Computed values

PBE predicts that LiMg5 in P-62m, no. 189 has a ρ of 1.602 g cm⁻³, a nearest-neighbor distance averaged over all atoms of 3.125 Å, a cell length a of 5.504 Å, a c-axis lattice parameter of 5.077 Å, an avg. distance from Mg to its 12 NNs of 3.156 Å and an avg. distance from Li to its 12 NNs of 3.148 Å.
LDA predicts that ScInGa2Al4P8 in Pm has a calculated energy gap of 1.0 eV.
PBE predicts that the (001) surface of β-ZrSi in Cmcm (17.0 Å film) has an electron work function of 3.5 eV.
HSE06@PBE gives MgO2Pb in P4mm, no. 99 a calculated energy gap of 2.6 eV.